First-principles data

1. O atom loss from gaseous SOBr to form SBr: r2SCAN-D4//ωB97X-D3(BJ) (remark: not checked against measurements) 0 K bond dissociation energy 4.92 eV
2. neutral loss of NH2 on electron ionization of gaseous SnF(NH2)2 (products: SnF(NH2)⁺ + NH2 + 2 e⁻): CCSD(T)//ωB97X-D3(BJ) (remark: not checked against measurements) minimum energy thermochemically required for the reaction at 0 K 10.22 eV
3. IGZO (space group #10), V_O-Hf_In, in the cation-ordered cell, at the In site with 6 O nearest neighbours (average bond 2.19 Å) and the O site with 3 In and 1 Zn nearest neighbours (average bond 2.12 Å), spin moment 1 μB for charge +2 and 0 μB for charge +1, with the charge-+2 state metastable: HISS (remark: one charge is never the lowest (negative U); the pair isn't bound at some charges) mass-weighted displacement ΔQ between charge states +2 and +1 6.06 amu^½ Å, maximum atomic displacement between charge states +2 and +1 0.62 Å
4. pair of neutral Ru and Rh atoms in vacuum, lowest-energy state found, separate α and β spatial orbitals: scalar-relativistic r2SCAN (remark: spin-contaminated, so the true ground state's may differ) twice the total spin projection (2S_z) at 0.7 Å 3, twice the total spin projection (2S_z) at 1 Å 1
5. gas-phase reaction ZrI4 + H2S → ZrI3(SH) + HI: transition-state theory on r2SCAN-D4//PBE0-D3(BJ) (remark: not checked against measurements; the barrier from the reactants' complex may be much higher) lg(k′/s⁻¹) at 200 °C and 100 Pa coreactant partial pressure, pseudo-first-order -2.7, lg(k′/s⁻¹) at 300 °C and 100 Pa coreactant partial pressure, pseudo-first-order -1.6, lg(k′/s⁻¹) at 400 °C and 100 Pa coreactant partial pressure, pseudo-first-order -0.8
6. OH-terminated α-cristobalite SiO2(101) bearing 4.9 single Si–OH groups per square nanometer, O atom (in C6H20HfN3O3Zr; bonded to H and Hf; accepting an H bond from O) of the adsorbed product of the step Hf-O-H* + Zr(NMe2)4 → Hf-O-Zr(NMe2)3* + HNMe2 (earlier: HfCl4 binds at O-H and loses Cl as HCl, then H2O replaces the grafted group's Cl with OH, releasing HCl (three times)), surface coverage 0.61 nm⁻²: r2SCAN ΔSCF on r2SCAN+rVV10 geometries (remark: not checked against measurements; the product may have lower forms) O 1s core-level shift with respect to O bound to 2 H atoms in gaseous H2O -1.97 eV, O 1s initial-state shift vs. O bound to 2 H in H2O(g) 0.61 eV, final-state relaxation contribution to the O 1s chemical shift from oxygen bonded to 2 hydrogen atoms in the free H2O molecule -2.58 eV
7. wurtzite Al0.75Sc0.25N with Zr on 6.25% of the cation sites and compensating vacancies on 2.08% of the cation sites, (0001) film at -2% biaxial strain, one quasi-random Al32Sc12Zr3N48 cell: LDA (remark: the same calculation in r2SCAN+rVV10 missed its lab check) kt^2 18.0 %
8. gaseous OsOCl3⁺, triplet, cation of: trichlorooxoosmium: r2SCAN-D4//ωB97X-D3(BJ) (remark: the singlet is spin-contaminated, so the true gap is probably about twice this) E(singlet) − E(triplet) 0.18 eV